First-principles data

HSE06 predicts that Sr2Bi2Te5 (P-3m1) has a theoretical band gap E_g of 1.01 eV. r²SCANh gives NaCa23Sn4O32 (Cmmm, orthorhombic) a theoretical band gap E_g of 0.00 eV. r2SCAN predicts that Zr7TcO16 (P1, triclinic) has a theoretical band gap E_g of 2.18 eV. HSE06 gives CoSn3Ge8Te12 (P1, triclinic) a theoretical band gap E_g of 0.00 eV. As measured, InS (β, orthorhombic, Pnnm) has a band gap of 2.07 eV (indirect). HSE06+D3 gives indium(II) sulfide (R3m, rhombohedral) a theoretical band gap E_g of 1.67 eV. HSE06 gives CrIn15Sb8P8 (C2) a theoretical band gap E_g of 0.23 eV. r²SCAN+U predicts that Ba3SrCr4(PO4)8 (C2/m, monoclinic) has a theoretical band gap E_g of 0.18 eV. r²SCAN+U predicts that Ni2FeO2(BO3) (Pbam) has a theoretical band gap E_g of 1.84 eV.